Calculated properties

In2AlPAs2 (I-4m2), neutral In vacancy defect, 30-atom cell, from the pure elements / DFT-r2SCAN / formation energy E_f 4.44 eV
HfAuN (I4/mmm) / MACE-MPA-0 (machine-learned potential) / elastic constant C44 39.43 GPa / Hill-averaged Poisson ratio 0.341 / longitudinal sound speed in the polycrystalline material 3.978 km/s / S-wave velocity of the polycrystalline material 1.954 km/s / elastic Debye temperature θD 258.4 K